DFT results

r2SCAN meta-GGA gives the (10-10) surface plane of NaLaSe2 (space group #166) (12.5 Å slab) a surface energy of 0.86 J/m². HSE06 hybrid DFT predicts that Ba2Ag4SnGe3 (space group Amm2) has a density of states within about 0.4 eV of the Fermi level of 0.318 states/eV per atom and an energy of mixing from BaAg2Sn2 and BaAg2Ge2 in the I4/mmm structure of 1.817 meV/atom. r2SCAN meta-GGA gives europium(II) molybdate (space group #15) a computed gap between filled and empty levels of 0.000 eV. HSE06 hybrid DFT gives O incorporated on the S sublattice (3-fold site) in ordered Sn0.2Ge0.8S0.4Te0.6 (space group #8) (1 in every 6 substituted) (remark: doubtful: the cells may differ in a second way, such as a distortion that only some of them made, so their differences needn't come from the stated change) a lattice constant a of 7.581 Å, a lattice constant b of 4.251 Å, a lattice constant c of 16.48 Å and a change in volume per atom of 1.945 %. r2SCAN meta-GGA gives a slab cut parallel to the (100) plane of Pd7Ni5 (t ≈ 11 Å, outermost Ni atoms replaced with Co) a density of states within about 0.2 eV of the Fermi level of 0.839 states/eV per atom, a spin polarisation near the Fermi level of -60.24 % and a largest spin moment on one atom of 2.247 μB. r2SCAN+SOC gives Ba incorporated on the La sublattice in LaPt2B (space group #153) (1 in every 9 substituted) a density of states within about 0.4 eV of the Fermi level of 0.283 states/eV per atom. HSE06 hybrid DFT predicts that the (100) surface of MgZr3N4 (space group I4/mmm) (6.8 Å film) has a computed band gap of 0.00 eV. TM gives a neutral Se vacancy in MgZn3Se4 (space group P-43m) (32-atom cell, from the pure elements) (remark: doubtful: it includes the strain energy of another functional's geometry) a formation energy of 3.70 eV.